Simulation summary

Ta solute at the Σ = 7 (111) twist boundary in face-centred cubic Cu, solute concentration per unit boundary area: 0.86 nm⁻²
functional: RPBE
remark: the same calculation in r2SCAN missed its lab check
strongest-binding-site segregation energy, relative to the most stable site in bulk Cu (negative if bound): -0.23 eV

Mn diffusion along the coincidence interface of Cu(001) with TiN(001), near-coincidence 13:9 cell, rotated through 33.7°, TiN layer under 1.5% and 1.5% in-plane strain
functional: r2SCAN
remark: this method missed its lab check; an idealized interface
segregation energy referenced to the solute's lowest-energy site in bulk Cu (negative values favor segregation): -0.49 eV